First-principles data

Compound & System & Functional & Remark & Calculated ⟨E⟩ − E$_v$ of the minority-spin impurity band in the bandgap [eV] & Calculated E$_{min}$ − E$_V$ for the minority-spin impurity band in the band gap [eV] & Calculated in-gap impurity band (IB) upper edge for minority spin (VBM = 0) [eV] & Degree of filling of the minority-spin dopant band in the forbidden gap [%] & Ca contribution to the minority-spin impurity band in the band gap [%] & Fraction of the minority-spin in-gap impurity band localized on the nearest neighbors of Ca [%] \\
\hline
GaN:Ca (P63mc, [Ca] = 2.7×10²¹ cm⁻³, 6.25% of Ga sites) & periodic neutral impurities, r2SCAN lattice of the undoped host, spin-orbit coupling neglected & TASK on r2SCAN geometries & not checked against measurements; the valence band edge is ill-defined & 0.32 & 0.10 & 0.49 & 50 & 10 & 70 \\